Computed values

| compound | space group | case | theory | result |
|---|---|---|---|---|
| ScGaAl₄N₆ | Cm, monoclinic | - | PET-MAD-S 1.6 (machine-learned potential) | formation energy from the elements -1.49 eV per atom |
| Li6O2ClBr | P4/mmm | +1.2% uniaxial strain along [001] | HSE06@PBE | theoretical minimum vertical band gap 6.139 eV |